| Formula | Symmetry | System | Functional | Result | experiment |
|---|---|---|---|---|---|
| beta-Si3N4 | - | - | r2SCAN | density 3.20 g/cm³; energy above competing phases -500 meV/atom; cohesive energy 6.02 eV/atom | density = 3170 kg/m³ (β); Si3N4 (hexagonal): cohesive energy = 5.93 eV per atom (atomization energy from thermochemical data at 298 K) |
| Mn2Si3O8 | P-1 | - | r2SCAN | density 3.18 g/cm³; energy above competing phases 22 meV/atom; cohesive energy 6.00 eV/atom | - |
| BiThPaO6 | Imm2 | - | r2SCAN | density 10.10 g/cm³; energy above competing phases 12 meV/atom; cohesive energy 6.80 eV/atom | - |
| Ti6Ge | C2/c | - | r2SCAN | density 5.06 g/cm³; energy above competing phases 31 meV/atom; cohesive energy 4.83 eV/atom; states at Fermi level 0.76 per eV per atom | - |
| Sr2WO5 | P2_1/c | - | r2SCAN | density 5.31 g/cm³; cohesive energy 6.06 eV/atom | - |
| Ti2Po | P4/nmm | - | r2SCAN | density 7.79 g/cm³; energy above competing phases 188 meV/atom; cohesive energy 4.05 eV/atom; states at Fermi level 0.45 per eV per atom | - |
| BaGeO2 | Cmcm | - | r2SCAN | density 5.01 g/cm³; energy above competing phases 99 meV/atom; cohesive energy 5.18 eV/atom | - |
| Cs4(CN)Br3 | R3m | - | r2SCAN | density 3.41 g/cm³; energy above competing phases 40 meV/atom; cohesive energy 3.59 eV/atom | - |
| FeRhGa2 | I4/mmm | - | r2SCAN | density 9.30 g/cm³; energy above competing phases 110 meV/atom; cohesive energy 4.29 eV/atom; states at Fermi level 0.28 per eV per atom | - |
| Mn2Ni3Ge2 | P-4m2 | - | r2SCAN | density 7.82 g/cm³; cohesive energy 4.31 eV/atom; states at Fermi level 0.469 per eV per atom | - |
| Mg3Ta2N4 | P2_1/m | - | r2SCAN | density 7.84 g/cm³; energy above competing phases 41 meV/atom; cohesive energy 5.64 eV/atom; states at Fermi level 0.10 per eV per atom | - |
| WFeSi2 | P4/nmm | - | r2SCAN | density 9.57 g/cm³; energy above competing phases 67 meV/atom; cohesive energy 5.71 eV/atom; states at Fermi level 0.28 per eV per atom | - |
| La3Cu2O7 | Cmcm | - | r²SCAN+U | density 7.11 g/cm³ | - |
| RbB4CN3 | P-6m2 | - | r²SCAN+rVV10 | density 2.27 g/cm³; energy above competing phases 22 meV/atom; cohesive energy 6.35 eV/atom | - |
| Pb2TiSi2O8 | P4bm | - | r2SCAN | density 5.81 g/cm³; energy above competing phases 34 meV/atom; cohesive energy 5.82 eV/atom | - |
| Nb6Mn6ZnGaSi4 | P-62m | - | r2SCAN | density 6.99 g/cm³; energy above competing phases 43 meV/atom; cohesive energy 4.95 eV/atom; states at Fermi level 0.36 per eV per atom | - |
| Ba2Ni17 | R-3m | - | r2SCAN | density 8.34 g/cm³; energy above competing phases 114 meV/atom; cohesive energy 4.27 eV/atom; states at Fermi level 0.98 per eV per atom | - |
| BaZnSnSe4 | I222 | - | r2SCAN | density 4.96 g/cm³; energy above competing phases 0 meV/atom; cohesive energy 3.55 eV/atom | BaZnSnSe4 (orthorhombic): density = 5.081 g/cm³ (calculated from X-ray cell) |
| CuPI5 | P-1 | - | r²SCAN+rVV10 | density 4.69 g/cm³; energy above competing phases 59 meV/atom; cohesive energy 2.19 eV/atom; states at Fermi level 0.57 per eV per atom | - |
| Nb2SiO5 | C2/m | - | r2SCAN | density 5.32 g/cm³; energy above competing phases 52 meV/atom; cohesive energy 6.67 eV/atom | - |
| ZnGeP2 | P-4m2 | - | r2SCAN | density 4.17 g/cm³; energy above competing phases 27 meV/atom; cohesive energy 3.29 eV/atom | ZnGeP2 (chalcopyrite, I-42d): density = 4.17 g/cm³ |
| Mn3FeIr2 | Amm2 | - | r2SCAN | density 12.36 g/cm³; cohesive energy 5.07 eV/atom; states at Fermi level 0.516 per eV per atom | - |
| HfPt4Al | Amm2 | - | r2SCAN | density 17.42 g/cm³; energy above competing phases 122 meV/atom; cohesive energy 6.47 eV/atom; states at Fermi level 0.13 per eV per atom | - |
| GeTeSe4 | Cm | - | r²SCAN+rVV10 | density 4.86 g/cm³; energy above competing phases 50 meV/atom; cohesive energy 3.00 eV/atom | - |
| AgCu2SbO4 | P2/c | - | r²SCAN+rVV10 | density 6.66 g/cm³; energy above competing phases 122 meV/atom; cohesive energy 4.08 eV/atom | - |
| Y4Mn3Co3Al2 | C2/m | - | r2SCAN | density 5.69 g/cm³; energy above competing phases 99 meV/atom; cohesive energy 4.15 eV/atom; states at Fermi level 0.71 per eV per atom | - |
| Ni2C | P-3m1 | - | r2SCAN | density 7.21 g/cm³; energy above competing phases 38 meV/atom; cohesive energy 5.60 eV/atom; states at Fermi level 0.76 per eV per atom | - |
| Mn6CoGe | Amm2 | - | r2SCAN | density 6.96 g/cm³; energy above competing phases 75 meV/atom; cohesive energy 3.59 eV/atom; states at Fermi level 0.50 per eV per atom | - |
| CoAs2 | P2_1/c | NM calculation | r²SCAN+rVV10 | density 7.61 g/cm³; cohesive energy 4.01 eV/atom | CoAs2 (P21/c): density = 7.2 g/cm³ |
| AuRhGe2S6 | Pm | - | r²SCAN+rVV10 | density 5.10 g/cm³; energy above competing phases 53 meV/atom; cohesive energy 4.00 eV/atom | - |
| BiGaSe2 | R-3m | - | r²SCAN+D4 | density 7.01 g/cm³; energy above competing phases 211 meV/atom; states at Fermi level 0.01 per eV per atom | - |
| Ag2Cu2FeGa3Se8 | P-4m2 | - | r2SCAN | density 5.57 g/cm³; energy above competing phases 30 meV/atom; cohesive energy 3.42 eV/atom | - |